Calculated properties

4H-carborundum [P6_3mc], hydrogen interstitial, 4H phase, in the +1 charge state by PBEsol (partly with r²SCAN force constants) + T-matrix (remark: not checked against measurements; the defect's scattering is probably a little low; a weak resonance can come from the cell's size; rough, as an atom is too loosely held to be harmonic; rough, as it relaxed to another structure than r2SCAN's; that move may be an artifact of one k-point; rough, as its distortion may be an artifact of one k-point) → ν_res for phonon scattering 6.3 THz